Simulation summary

1. 3C-SiC (F-43m, cubic), carbon–hydrogen complex (C_Si–H_i), 3C polytype, charge 0, spin 1/2, about C3v symmetry, nucleus: Si with 4 C at 1.88 to 1.90 Å, 2.63 Å from the atom with the most spin, mean of 3 alike: PBEsol on HSE06 geometries (remark: the isotropic part lacks core polarization) ²⁹Si isotropic hf coupling (A_xx + A_yy + A_zz)/3 -29.6 MHz, anisotropic ²⁹Si hyperfine constant b (A∥ = a + 2b) -2.04 MHz